Computed values

C$_{6}$Si$_{3}$Ta$_{2}$Ti [P3m1], neutral silicon-on-tantalum antisite (SiTa) (site 2 of 2), 36-atom cell
functional: PBEsol+DMFT
largest long-lived d-shell local moment in the paramagnetic state: 0.087 μB
maximum short-time (τ = 0) d-shell moment: 1.465 μB